Compound & System & Functional & Remark & Result \\
\hline
slab model of the orthorhombic Pca21 Hf$_{0.5}$Zr$_{0.5}$O$_{2}$ (110) surface (free-standing, 8 cation layers) & bare slab in a 1×2 supercell, with c as the polar axis and Hf planes alternating with Zr planes & r2SCAN+rVV10 & not checked against measurements & bulk-normalized polar displacement at the slab center (component along the bulk polarization) 97 %; magnitude of the in-plane cation–anion polar displacement at the film center 0.281 Å; magnitude of the out-of-plane cation–anion polar displacement at the film center 0.000 Å \\
slab model of the orthorhombic Pca21 HfO$_{2}$ (011) surface (free-standing, 4 cation layers) & spontaneous polarization along c, positive termination gains 1 F⁻ and negative termination has 1 O swapped for F, both per 37 Å² & r2SCAN+rVV10 & not checked against measurements & bulk-normalized polar displacement at the slab center (component along the bulk polarization) 93 %; magnitude of the in-plane cation–anion polar displacement at the film center 0.217 Å; polar displacement of cations relative to anions at the film center, toward the positive surface 0.163 Å \\